{"formula": "Cd2Zn3Te5", "sg": "I-4m2, #119", "xc": "GGA-PBEsol", "remark": "doubtful", "ε(0)": 11.8}
{"formula": "Sr2LaTaO6", "sg": "C2/m, #12", "measured": "Sr(La0.5Ta0.5)O3 (alloy, P21/c): static permittivity 27.1 (ceramic, at 8.4 GHz)", "xc": "r²SCAN+D3(BJ)", "ε(0)": 47.8}